Formula	Case	Method	Remark	Result
clean Si0.5Ge0.5(001)-2×1	reaction SiH4(g) → SiH3* + H* (dissociative adsorption) at the two atoms of one dimer (bare Si and bare Si), 2.46 nm² cell	r2SCAN+rVV10	one random arrangement of the alloy	transition-state interatomic distance of the Si–Si bond made in the reaction 2.79 Å; d(H–Si) at the TS (bond formed) 1.61 Å; d(Si–H) at the TS (bond cleaved) 1.71 Å; lower bound on the imaginary mode frequency at the first-order saddle point 177 cm-1
H-terminated Si(110) (one H per surface Si atom)	etch step (*Si)(*SiH)SiF2 → the surface without it + SiF2(g) (SiF2 leaving; once the site has reacted with 1 HF), 1.25 nm² cell	r2SCAN+rVV10	-	Si-Si distance at the transition state (a bond that the reaction breaks, shorter of two) 2.40 Å; Si-Si distance at the transition state (a bond that the reaction breaks, longer of two) 2.93 Å; lower-bound value of the transition structure's imaginary frequency 238 cm-1
Si(001)-(2×1) with H on the surrounding sites and one subsurface Sn atom right under the reaction site	reaction SiHCl3(g) → SiHCl2* + Cl* (dissociative adsorption) at the two atoms of one dimer (bare Si and bare Si), 2.36 nm² cell	r2SCAN+rVV10	-	transition-state interatomic distance of the Si–Si bond made in the reaction 3.06 Å; d(Cl–Si) at the TS (bond formed) 2.42 Å; d(Si–Cl) at the TS (bond cleaved) 2.16 Å; lower bound on the imaginary mode frequency at the first-order saddle point 98 cm-1
bare Si0.75Ge0.25(001)-2×1 surface	reaction SiH2Cl2(g) → SiHCl2* + H* (dissociative adsorption) at the two atoms of one dimer (bare Si and bare Si), 2.41 nm² cell	r2SCAN+rVV10	one random arrangement of the alloy	transition-state interatomic distance of the Si–Si bond made in the reaction 2.87 Å; d(H–Si) at the TS (bond formed) 1.67 Å; d(Si–H) at the TS (bond cleaved) 1.61 Å; lower bound on the imaginary mode frequency at the first-order saddle point 81 cm-1
clean silicon (001) 2×1 surface with one carbon atom just beneath the site	reaction SiH4(g) → SiH3* + H* (dissociative adsorption) at the two atoms of one dimer (bare Si and bare Si), 2.36 nm² cell	r2SCAN+rVV10	-	transition-state interatomic distance of the Si–Si bond made in the reaction 3.01 Å; d(H–Si) at the TS (bond formed) 1.64 Å; d(Si–H) at the TS (bond cleaved) 1.66 Å; lower bound on the imaginary mode frequency at the first-order saddle point 159 cm-1
H-precovered Si(001)-(2×1), reaction site excepted, with one P atom as the nearest non-bonded top-layer neighbour of like type	reaction SiH2Cl2(g) → SiH2Cl* + Cl* (dissociative adsorption) at the two atoms of one dimer (bare Si and bare Si), no H on P, 2.36 nm² cell	r2SCAN+rVV10	-	transition-state interatomic distance of the Si–Si bond made in the reaction 2.99 Å; d(Cl–Si) at the TS (bond formed) 2.36 Å; d(Si–Cl) at the TS (bond cleaved) 2.18 Å; lower bound on the imaginary mode frequency at the first-order saddle point 59 cm-1
clean Si0.25Ge0.75(001)-2×1	reaction Si2H6(g) → Si2H5* + H* (dissociative adsorption) at the two atoms of one dimer (bare Si and bare Si), 2.51 nm² cell	r2SCAN+rVV10	one random arrangement of the alloy	transition-state interatomic distance of the Si–Si bond made in the reaction 2.81 Å; d(H–Si) at the TS (bond formed) 1.60 Å; d(Si–H) at the TS (bond cleaved) 1.73 Å; lower bound on the imaginary mode frequency at the first-order saddle point 133 cm-1